Simulation summary

Q: What does r²SCAN+rVV10 give for tetragonal In₃Tl₅Se₈ (space group P4̄2m, no. 111)?
A: The theoretical band gap Eg is 0.59 eV.

Task: estimate the HSE06 result for monoclinic IrMnO₄ (space group P2₁/c, no. 14).
Answer: theoretical band gap Eg 0.96 eV

Task: estimate the HSE06 result for hexagonal Ni₂ZrCaAs₂ (space group P6₃/mmc, no. 194).
Answer: theoretical band gap Eg 0.00 eV

Q: What does r2SCAN give for tetragonal Zn₄CoZr₅ (space group P4/mmm, no. 123)?
A: The theoretical band gap Eg is 0.00 eV.

Q: What does HSE06 give for cubic AlCo₃ (space group Fm3̄m, no. 225)?
A: The theoretical band gap Eg is 0.00 eV.

Q: What does r2SCAN give for trigonal CaBaLi₂As₂ (space group P3̄m1, no. 164)?
A: The theoretical band gap Eg is 0.99 eV.

Task: estimate the r²SCAN+rVV10 result for RbLiUTe3 (space group Cmcm).
Answer: theoretical band gap Eg 0.63 eV

Q: What does HSE06 give for monoclinic Mg₂Li₂TeO₆ (space group C2/m, no. 12)?
A: The theoretical band gap Eg is 5.08 eV.